[r²SCAN+rVV10] IrGe4 (space group P3121): magnetic moment = 0.00 μ_B/atom
[PBEsol+DMFT at 600 K with a fixed double counting, paramagnetic] Fe3Ir (space group P-6m2): DMFT bandgap Eg in the PM phase = 0.0 eV, mass renormalisation factor within DMFT = 3.13, DMFT electronic specific heat coefficient per formula unit = 46.5 mJ/(mol K²), largest DMFT instantaneous on-site magnetic moment (z component) = 2.41 μ_B, maximum single-axis long-lived local moment of the paramagnetic phase from DMFT = 1.70 μ_B
[r²SCAN+rVV10] AgCrSe2 (space group R3m): ρ = 6.33 g/cm^3, energy above the convex hull of competing phases = 1 meV atom⁻¹, E_coh = 3.65 eV atom⁻¹
[r²SCAN] YNiGa (space group Pnma): enthalpy of formation = -0.66 eV atom⁻¹
[r²SCAN] Rb2LiMnH6 (11-20) surface (space group P-3m1): surface energy σ = 0.36 J m-2
[r²SCAN] α-MnSe (100) surface (space group Fm-3m): surface energy σ = 0.36 J m-2
[G0W0 with spin-orbit coupling] CdAsP (space group C2): calculated energy band gap = 1.25 eV
[r²SCAN+U] NaCrSi2O6 pyroxene: shear elastic modulus = 80 GPa, tensile modulus = 200 GPa
[r²SCAN] TaRe (211) surface (space group Pm-3m): surface energy σ = 3.69 J m-2
[r²SCAN] Sc2Mn2Fe15 (space group R-3m): ρ = 6.74 g/cm^3, energy above the convex hull of competing phases = 86 meV atom⁻¹, E_coh = 4.41 eV atom⁻¹, electronic density of states at the Fermi level N(EF) = 0.69 per eV per atom
[r²SCAN+U] K2Cu3Ge5O14 (space group P-1): calculated energy band gap = 2.31 eV
[r²SCAN] Ca2Al3Si (space group P6/mmm): enthalpy of formation = -0.35 eV atom⁻¹